First-principles data

| compound | symmetry | method | remark | formation energy [eV per atom] | experimental value |
|---|---|---|---|---|---|
| Li3WCl6 (lithium tungsten chloride) | Fm-3m | PET-MAD-S 1.6 (machine-learned potential) | - | -1.20 | - |
| Hf10CoBi4Sb (hafnium cobalt bismuth antimonide) | I422 | GGA-PBE | - | -0.20 | - |
| Ti2CoAl | P4/mmm | GGA-PBEsol | - | -0.30 | - |
| LaTiSc2O6 (lanthanum titanium scandium oxide) | P-3m1 | SevenNet-0 (machine-learned potential) | - | -3.21 | - |
| ScBi2FeO6 (scandium bismuth iron oxide) | R3 | revPBE | not the ground state; doubtful: it includes the strain energy of another functional's geometry | -1.62 | - |
| intermetallic IrCuAl | F-43m | GGA-PBE | - | 0.02 | - |
| SrPbCrNbO6 | F-43m | GGA-PBE | - | -2.34 | - |
| Sr3Ir2O7 (strontium iridium oxide) | C2/m | GGA-PBEsol | - | -1.86 | - |
| Mo5Si3 | P63/mcm | r²SCAN | doubtful: it includes the strain energy of another functional's geometry | -0.29 | Mo5Si3 (I4/mcm): formation enthalpy -285 kJ/mol (298 K) |
| intermetallic Lu4RuAuAg2 | R-3m | r²SCAN | doubtful: it includes the strain energy of another functional's geometry | -0.57 | - |
| Pt2SSe2Te | P3m1 | LDA | - | -0.04 | - |
| CsLaTiNbO6 | F-43m | GGA-PBE | doubtful: it includes the strain energy of another functional's geometry | -2.72 | - |
| CdZnO2 (cadmium zinc oxide) | R-3m | LDA | - | -1.52 | - |
| Na2InClBr2 | P3m1 | GGA-PBE | - | -1.39 | - |
| LiNbF3 (lithium niobium fluoride) | R-3 | GGA-PBEsol | - | -2.58 | - |
| Sn4SiGe3 | Pm | r2SCAN+rVV10 | doubtful: it includes the strain energy of another functional's geometry | 0.05 | - |
| intermetallic AuAg9In2 | Cmmm | PET-OMAD-S (machine-learned potential) | - | -0.05 | - |
| CsPbCl2Br | P4/mmm | SevenNet-l3i5 (machine-learned potential) | - | -1.51 | - |
| LaLuO3 (lanthanum lutetium oxide) | R-3c | vdW-DF2 | doubtful: it includes the strain energy of another functional's geometry | -3.77 | - |
| Li12CrMoN8 (lithium chromium molybdenum nitride) | P-4m2 | PET-OMat-S (machine-learned potential) | - | -0.78 | - |
| ScHfSi (scandium hafnium silicide) | P6_3/mmc | WC | - | -0.56 | - |
| intermetallic Ti4CrFe2Pt | R3m | GGA-PBE | - | -0.45 | - |
| intermetallic Ca2Mn2Ga | C2/c | GGA-PBE | - | 0.12 | - |
| HfZr3N4 (hafnium zirconium nitride) | Cmmm | SevenNet-0 (machine-learned potential) | - | -1.73 | - |